Simulation summary

Calculations on Be on C's site in C in Fd-3m (charge 0, spin 1, about Cs symmetry, nucleus: C with 3 C at 1.50 to 1.51 Å and 1 Be at 1.74 Å, with the most spin, mean of 2 alike) with HSE06 yield a smallest-magnitude principal value of the ¹³C hyperfine tensor of 15.7 MHz, an intermediate-magnitude principal value of the ¹³C hyperfine tensor of 17.0 MHz, a largest-magnitude principal value of the ¹³C hyperfine tensor of 83.0 MHz and a core-polarization contribution to the ¹³C isotropic hyperfine coupling constant of -25.5 MHz.